First-principles data

Calculations on intermetallic HfPd₅Tl₂(0 0 1) surface (space group I4/mmm, No. 139) (sites: 2) with the study of adsorption in the RPA (on RPBE's orbitals and structures) yield a RPA energy of H at the top site relative to its most stable non-top site of 0.21 eV.
With the study of adsorption in the RPA (on RPBE's orbitals and structures), we obtain for B2 MgPd(1 1 0) surface (sites: 2) a RPA energy of H at the top site relative to its most stable non-top site of 0.09 eV and a RPA energy of atop CO relative to its most stable non-atop site of -0.08 eV.
With the study of adsorption in the RPA (on RPBE's orbitals and structures), we obtain for intermetallic Mg₂PtAu(1 0 0) surface (space group P4/mmm, No. 123) (sites: 2) a RPA energy of H at the top site relative to its most stable non-top site of 0.05 eV and a RPA energy of atop CO relative to its most stable non-atop site of -0.25 eV.
Calculations on intermetallic Ca₂MgPd₂(1 1 2) surface (space group Immm, No. 71) (sites: 2) with the study of adsorption in the RPA (on RPBE's orbitals and structures) yield a RPA energy of H at the top site relative to its most stable non-top site of -0.05 eV and a RPA energy of atop CO relative to its most stable non-atop site of -0.06 eV.
Calculations on CrB-type NiB(0 1 0) surface (sites: 2) with the study of adsorption in the RPA (on RPBE's orbitals and structures) yield a RPA energy of H at the top site relative to its most stable non-top site of -0.37 eV and a RPA energy of atop CO relative to its most stable non-atop site of -0.80 eV.
Calculations on intermetallic Ru₃Pt₂(0001) surface (space group R3m, No. 160) (sites: 2) with the study of adsorption in the RPA (on RPBE's orbitals and structures) yield a RPA energy of H at the top site relative to its most stable non-top site of -0.03 eV and a RPA energy of atop CO relative to its most stable non-atop site of -0.29 eV.
With the study of adsorption in the RPA (on RPBE's orbitals and structures), we obtain for intermetallic PtGa(10-10) surface (space group P6₃/mmc, No. 194) (sites: 2) a RPA energy of H at the top site relative to its most stable non-top site of 0.51 eV and a RPA energy of atop CO relative to its most stable non-atop site of 0.02 eV.
With the study of adsorption in the RPA (on RPBE's orbitals and structures), we obtain for intermetallic Mg₂Pd₂Al(0 0 1) surface (space group I4/mmm, No. 139) (sites: 2) a RPA energy of H at the top site relative to its most stable non-top site of 0.25 eV and a RPA energy of atop CO relative to its most stable non-atop site of -0.28 eV.